Q: What does RPBE//rev-vdW-DF2 give for the surface reaction H2O2_ads → OOH_ads + H_ads on Mo(110) with 2.7 × 10¹⁴ cm⁻² of preadsorbed CH2CHCH2 (slab area 1.12 × 10⁻¹⁴ cm² per cell) (remark: only an estimate, as no saddle converged; a reactant or product has no intact minimum)?
A: The ETS − E(gas-phase reactant) is 0.24 eV.

Q: What does rev-vdW-DF2 give for the dissociation of adsorbed CH3OH into adsorbed CH2OH and H on Ru(10-15) with 1.8 preadsorbed Cp ligands per nm² (slab area 1.69 × 10⁻¹⁴ cm² per cell) (remark: this method missed its lab check on clean surfaces' barriers; the barrier may be too high, as the path starts above the reactants' lowest state; any barrier to entering the layer is left out)?
A: The ETS − E(gas-phase reactant) is -0.13 eV.